DFT results

Compound, Symmetry, Case, Method, Remark, Result, measured
CaCdZn, Ima2, "(010) surface, 12.0 Å film", PBE, -, surface energy 0.78 J/m², -
Al2 Ga1 In1 N4, Cm, "Mg incorporated on the Al sublattice (MgAl) (site 2 of 4), 1 in 8", PBEsol, -, calculated largest spacing between adjacent energy levels near the Fermi level 1.805 eV; calculated gap between the highest occupied and lowest unoccupied levels 0.000 eV, -
Mo1 O9 W2, P-3m1, -, MACE-MPA-0 (machine-learned potential), -, bulk modulus B 200 GPa, -
(100) β-NaFeO2-type ZnGeN2 surface, -, 13.8 Å film, PBE, -, VBM depth below vacuum 5.47 eV, -
(111) Cd3 Nb1 surface, Pm-3m, 7.3 Å film, PBEsol, -, surface energy 1.54 J/m², -
Hf1 Si2 Zr1, P2_1/m, -, PBE, -, density of states N(E) averaged over approximately EF ± 0.2 eV 0.244 states/eV per atom, -
S2 V1, -, "neutral vacancy on the S sublattice (v_S) in a sheet, 36-atom cell", PBE, doubtful, workfunction 5.14 eV, -
(100) As1 Be1 Li1 surface, P4/nmm, 5.6 Å film, AM05, -, VBM depth below vacuum 4.24 eV, -
Mo2 Nb1 Te8 W1, Pm, -, LDA, doubtful: it includes the strain energy of another functional's geometry, ΔEf -0.28 eV atom⁻¹, -
GeSn2SiO8, P2/m, -, r2SCAN, -, atomic volume 10.3 Å³ per atom, -
r-BN, -, "nanosheet, 3 layers", r2SCAN, doubtful, CBM depth below vacuum 1.31 eV, "BN (cubic, F-43m): electron affinity -0.3 eV"
Hf3 S8 Zr1, P-3m1, -, PBE0@PBE, -, calculated minimum direct band gap 2.473 eV, -